Calculated properties

tetragonal calcium scandium phosphide (CaScP) [P4/nmm, no. 129] / DFT-PBEsol / C<sub>33</sub>: 111.0 GPa / C<sub>44</sub>: 45.04 GPa / unscreened plasma energy averaged over polarisation directions: 2.289 eV / in-plane Drude plasma frequency: 2.366 eV / intraband plasma energy for polarisation parallel to the c axis: 2.129 eV / orientationally averaged ρλ figure of merit: 20.93 10⁻¹⁶ Ω m²
trigonal Ca<sub>2</sub>TeCl<sub>2</sub> [P-3m1, no. 164] / WC / C<sub>33</sub>: 38.11 GPa / C<sub>44</sub>: 30.53 GPa / ν<sub>H</sub>: 0.316 / polycrystalline longitudinal sound velocity: 4.213 km/s / polycrystalline transverse sound velocity: 2.185 km/s / elastic Debye temperature θ<sub>D</sub>: 242.2 K
tetragonal Cs-Sr-Pb-Bi compound Cs<sub>2</sub>SrPbBi<sub>2</sub> [P-4m2, no. 115] / DFT-PBEsol / C<sub>33</sub>: 21.83 GPa / C<sub>44</sub>: 3.90 GPa / ν<sub>H</sub>: 0.357 / polycrystalline longitudinal sound velocity: 1.949 km/s / polycrystalline transverse sound velocity: 0.919 km/s / elastic Debye temperature θ<sub>D</sub>: 86.21 K
trigonal Ta<sub>4</sub>CP<sub>2</sub>N [P-3m1, no. 164] / DFT-PBEsol / C<sub>33</sub>: 420.8 GPa / C<sub>44</sub>: 180.5 GPa / ν<sub>H</sub>: 0.285 / polycrystalline longitudinal sound velocity: 5.687 km/s / polycrystalline transverse sound velocity: 3.118 km/s / elastic Debye temperature θ<sub>D</sub>: 438.8 K
trigonal GaBNSb [P3m1, no. 156] / DFT-PBEsol / C<sub>33</sub>: 271.4 GPa / C<sub>44</sub>: 45.51 GPa / in-plane Drude plasma frequency: 3.127 eV / orientationally averaged ρλ figure of merit: 38.21 10⁻¹⁶ Ω m² / product of resistivity and electron mean free path in the ab plane: 30.77 10⁻¹⁶ Ω m² / ν<sub>H</sub>: 0.255
Fr5CuO2S [P4/mmm] / DFT-PBEsol / C<sub>33</sub>: 43.71 GPa / C<sub>44</sub>: 4.11 GPa / ν<sub>H</sub>: 0.357 / polycrystalline longitudinal sound velocity: 2.222 km/s / polycrystalline transverse sound velocity: 1.048 km/s / elastic Debye temperature θ<sub>D</sub>: 106.0 K
Co2VSi2 [I4/mmm] / DFT-HSE06 / C<sub>33</sub>: 405.4 GPa / C<sub>44</sub>: 63.99 GPa / ν<sub>H</sub>: 0.313 / polycrystalline longitudinal sound velocity: 7.303 km/s / polycrystalline transverse sound velocity: 3.812 km/s / elastic Debye temperature θ<sub>D</sub>: 556.0 K
tetragonal Mg<sub>2</sub>GeSiP<sub>4</sub> [I-4, no. 82] / DFT-PBEsol / C<sub>33</sub>: 77.94 GPa / C<sub>44</sub>: 46.87 GPa / Γ-point frequency of the computational cell's topmost phonon branch: 468.6 cm^-1 / ν<sub>H</sub>: 0.311 / polycrystalline longitudinal sound velocity: 6.517 km/s / polycrystalline transverse sound velocity: 3.411 km/s
hexagonal scandium aluminum boride (Sc<sub>3</sub>AlB<sub>8</sub>) [P6/mmm, no. 191] / DFT-PBEsol / C<sub>33</sub>: 401.9 GPa / C<sub>44</sub>: 153.3 GPa / Γ-point frequency of the computational cell's topmost phonon branch: 862.5 cm^-1 / energy relative to the composition-weighted average of ScB<sub>2</sub> and AlB<sub>2</sub> in their P6/mmm forms: -17.50 meV/atom / ν<sub>H</sub>: 0.147 / polycrystalline longitudinal sound velocity: 11.13 km/s
tetragonal scandium copper rhodium silicide (ScCuRhSi<sub>2</sub>) [I-4m2, no. 119] / DFT-PBEsol / C<sub>33</sub>: 258.3 GPa / C<sub>44</sub>: 68.73 GPa / ν<sub>H</sub>: 0.335 / polycrystalline longitudinal sound velocity: 6.155 km/s / polycrystalline transverse sound velocity: 3.069 km/s / elastic Debye temperature θ<sub>D</sub>: 418.5 K
tetragonal scandium titanium platinum nitride (Sc<sub>2</sub>TiPtN) [P4/mmm, no. 123] / DFT-PBEsol / C<sub>33</sub>: 331.4 GPa / C<sub>44</sub>: 67.94 GPa / ν<sub>H</sub>: 0.287 / polycrystalline longitudinal sound velocity: 5.923 km/s / polycrystalline transverse sound velocity: 3.237 km/s / elastic Debye temperature θ<sub>D</sub>: 435.0 K
hexagonal scandium aluminum boride (ScAl<sub>2</sub>B<sub>6</sub>) [P6/mmm, no. 191] / DFT-PBEsol / C<sub>33</sub>: 383.3 GPa / C<sub>44</sub>: 92.95 GPa / ν<sub>H</sub>: 0.194 / polycrystalline longitudinal sound velocity: 10.83 km/s / polycrystalline transverse sound velocity: 6.669 km/s / elastic Debye temperature θ<sub>D</sub>: 1059 K
HfPd6In [P4/mmm] / DFT-PBEsol / C<sub>33</sub>: 244.4 GPa / C<sub>44</sub>: 99.31 GPa / ν<sub>H</sub>: 0.323 / polycrystalline longitudinal sound velocity: 4.777 km/s / polycrystalline transverse sound velocity: 2.442 km/s / elastic Debye temperature θ<sub>D</sub>: 326.2 K
trigonal indium tin telluride (InSnTe<sub>3</sub>) [P-31m, no. 162] / HSE06+D3(BJ) / C<sub>33</sub>: 40.95 GPa / C<sub>44</sub>: 7.47 GPa / ν<sub>H</sub>: 0.310
tetragonal Li<sub>2</sub>RbPSe<sub>4</sub> [I-42m, no. 121] / DFT-PBEsol / C<sub>33</sub>: 32.24 GPa / C<sub>44</sub>: 10.36 GPa / Γ-point frequency of the computational cell's topmost phonon branch: 418.4 cm^-1 / ν<sub>H</sub>: 0.293 / polycrystalline longitudinal sound velocity: 3.398 km/s / polycrystalline transverse sound velocity: 1.840 km/s
tetragonal Zr-V-W compound ZrVW [P4/nmm, no. 129] / DFT-PBEsol / C<sub>33</sub>: 189.4 GPa / C<sub>44</sub>: 24.47 GPa / unscreened plasma energy averaged over polarisation directions: 4.937 eV / in-plane Drude plasma frequency: 5.377 eV / intraband plasma energy for polarisation parallel to the c axis: 3.912 eV / orientationally averaged ρλ figure of merit: 7.619 10⁻¹⁶ Ω m²
tetragonal Ba-Cu-Sn compound BaCuSn<sub>3</sub> [I4mm, no. 107] / AM05 / C<sub>33</sub>: 89.35 GPa / C<sub>44</sub>: 31.82 GPa / ν<sub>H</sub>: 0.294 / polycrystalline longitudinal sound velocity: 3.560 km/s / polycrystalline transverse sound velocity: 1.923 km/s / elastic Debye temperature θ<sub>D</sub>: 214.4 K
rhombohedral titanium nitride (Ti<sub>3</sub>N) [R-3c, no. 167] / DFT-PBEsol / C<sub>33</sub>: 290.5 GPa / C<sub>44</sub>: 88.82 GPa / ν<sub>H</sub>: 0.281 / polycrystalline longitudinal sound velocity: 7.597 km/s / polycrystalline transverse sound velocity: 4.190 km/s / elastic Debye temperature θ<sub>D</sub>: 584.9 K
trigonal cobalt zinc silicide (Co<sub>2</sub>Zn<sub>2</sub>Si) [P-3m1, no. 164] / DFT-HSE06 / C<sub>33</sub>: 251.9 GPa / C<sub>44</sub>: 59.86 GPa / ν<sub>H</sub>: 0.324 / polycrystalline longitudinal sound velocity: 5.718 km/s / polycrystalline transverse sound velocity: 2.917 km/s / elastic Debye temperature θ<sub>D</sub>: 416.9 K
trigonal tantalum tungsten molybdenum nitride (Ta<sub>2</sub>W<sub>2</sub>MoN<sub>5</sub>) [P3m1, no. 156] / DFT-PBEsol / C<sub>33</sub>: 766.9 GPa / C<sub>44</sub>: 155.7 GPa / ν<sub>H</sub>: 0.272 / polycrystalline longitudinal sound velocity: 6.692 km/s / polycrystalline transverse sound velocity: 3.744 km/s / elastic Debye temperature θ<sub>D</sub>: 571.0 K
tetragonal W-Ru compound W<sub>4</sub>Ru [I4/mmm, no. 139] / DFT-PBEsol / C<sub>33</sub>: 411.9 GPa / C<sub>44</sub>: 136.7 GPa / unscreened plasma energy averaged over polarisation directions: 6.214 eV / in-plane Drude plasma frequency: 6.334 eV / intraband plasma energy for polarisation parallel to the c axis: 5.966 eV / orientationally averaged ρλ figure of merit: 5.968 10⁻¹⁶ Ω m²
CdIn2SiAs4 [I-42m] / DFT-PBEsol / C<sub>33</sub>: 81.63 GPa / C<sub>44</sub>: 39.27 GPa / ν<sub>H</sub>: 0.294 / polycrystalline longitudinal sound velocity: 4.303 km/s / polycrystalline transverse sound velocity: 2.323 km/s / elastic Debye temperature θ<sub>D</sub>: 261.1 K
NaInGeO4 [I-4] / DFT-r2SCAN / C<sub>33</sub>: 49.20 GPa / C<sub>44</sub>: 20.51 GPa / ν<sub>H</sub>: 0.337 / polycrystalline longitudinal sound velocity: 4.222 km/s / polycrystalline transverse sound velocity: 2.092 km/s / elastic Debye temperature θ<sub>D</sub>: 277.1 K
trigonal potassium iridium telluride (KIrTe<sub>2</sub>) [P-3m1, no. 164] / DFT-PBEsol / C<sub>33</sub>: 59.00 GPa / C<sub>44</sub>: 23.08 GPa / ν<sub>H</sub>: 0.259 / polycrystalline longitudinal sound velocity: 3.457 km/s / polycrystalline transverse sound velocity: 1.970 km/s / elastic Debye temperature θ<sub>D</sub>: 215.7 K